First-principles data

formula; space group; method; result
KAg2IrBr8; P-1; r2SCAN+rVV10; resistivity times mean free path along worst axis 229 ×10⁻¹⁶ Ω m²
NbFe4Pt5; P4/mmm; r2SCAN meta-GGA; resistivity times mean free path along worst axis 37.7 ×10⁻¹⁶ Ω m²
PaReAl2; P21/m; r2SCAN meta-GGA; resistivity times mean free path along worst axis 32.8 ×10⁻¹⁶ Ω m²
Tl2AgMnBr6; C2/m; r2SCAN+U+rVV10; "resistivity times mean free path along worst axis 126 ×10⁻¹⁶ Ω m²; spin polarisation of current 100 %"
Co2InGa; P4/mmm; r2SCAN meta-GGA; resistivity times mean free path along worst axis 20.7 ×10⁻¹⁶ Ω m²
PdCuSn2; P21/m; r2SCAN meta-GGA; resistivity times mean free path along worst axis 17.1 ×10⁻¹⁶ Ω m²
Ca2RhPd; P4/mmm; r2SCAN meta-GGA; resistivity times mean free path along worst axis 16.5 ×10⁻¹⁶ Ω m²
In14SnSb; Amm2; r2SCAN meta-GGA; resistivity times mean free path along worst axis 16.5 ×10⁻¹⁶ Ω m²
Ta5Ru6In; P2/m; r2SCAN meta-GGA; resistivity times mean free path along worst axis 24.2 ×10⁻¹⁶ Ω m²
Ba2Pd3Sn4Ge; P-4m2; r2SCAN meta-GGA; resistivity times mean free path along worst axis 71.8 ×10⁻¹⁶ Ω m²
Hf2ZrGaN; Cmcm; r2SCAN meta-GGA; resistivity times mean free path along worst axis 40.7 ×10⁻¹⁶ Ω m²
Zr3Ge; I-4; r2SCAN meta-GGA; resistivity times mean free path along worst axis 35.1 ×10⁻¹⁶ Ω m²
CoNiP; Pnma; r2SCAN meta-GGA; resistivity times mean free path along worst axis 30.0 ×10⁻¹⁶ Ω m²
Sc10Ge3Si3; P-62m; r2SCAN meta-GGA; resistivity times mean free path along worst axis 37.1 ×10⁻¹⁶ Ω m²
Ta2FeRu5B2; P4/mbm; r2SCAN meta-GGA; resistivity times mean free path along worst axis 45.1 ×10⁻¹⁶ Ω m²
NiIrO4; Cmmm; r2SCAN+U; resistivity times mean free path along worst axis 101 ×10⁻¹⁶ Ω m²
ZrFeRh4Zn2; P4/mmm; r2SCAN meta-GGA; "resistivity times mean free path along worst axis 33.2 ×10⁻¹⁶ Ω m²; spin polarisation of current 21 %"
Sr2Pt5Au5; Pmmm; r2SCAN meta-GGA; resistivity times mean free path along worst axis 23.6 ×10⁻¹⁶ Ω m²
Ca2Ir3PdGa4; P-4m2; r2SCAN meta-GGA; resistivity times mean free path along worst axis 26.1 ×10⁻¹⁶ Ω m²
Ni3PtAl4; R3; r2SCAN meta-GGA; resistivity times mean free path along worst axis 29.7 ×10⁻¹⁶ Ω m²
VW5Ir6; Immm; r2SCAN meta-GGA; resistivity times mean free path along worst axis 10.4 ×10⁻¹⁶ Ω m²
HfIr2; I41/amd; r2SCAN meta-GGA; resistivity times mean free path along worst axis 32.3 ×10⁻¹⁶ Ω m²
CuTa4S8; P-1; r2SCAN+rVV10; resistivity times mean free path along worst axis 275 ×10⁻¹⁶ Ω m²
YSn; Pnma; r2SCAN meta-GGA; resistivity times mean free path along worst axis 66.0 ×10⁻¹⁶ Ω m²
SrNi3; Pmmn; r2SCAN meta-GGA; "resistivity times mean free path along worst axis 117 ×10⁻¹⁶ Ω m²; spin polarisation of current 53 %"
Ca4YAu5; P4/mmm; r2SCAN meta-GGA; resistivity times mean free path along worst axis 13.1 ×10⁻¹⁶ Ω m²
LaAg2Sn2; C2/m; r2SCAN meta-GGA; resistivity times mean free path along worst axis 37.3 ×10⁻¹⁶ Ω m²
DyFeSi; P4/nmm; r2SCAN meta-GGA; resistivity times mean free path along worst axis 27.9 ×10⁻¹⁶ Ω m²
Sc8RuZn2; C2/m; r2SCAN meta-GGA; "resistivity times mean free path along worst axis 43.6 ×10⁻¹⁶ Ω m²; spin polarisation of current 13 %"
BaSrCa2; Cmcm; r2SCAN meta-GGA; resistivity times mean free path along worst axis 154 ×10⁻¹⁶ Ω m²
Mg5Pd6Cu; Immm; r2SCAN meta-GGA; resistivity times mean free path along worst axis 18.8 ×10⁻¹⁶ Ω m²
Hf3Ni4As4; Pm; r2SCAN meta-GGA; resistivity times mean free path along worst axis 199 ×10⁻¹⁶ Ω m²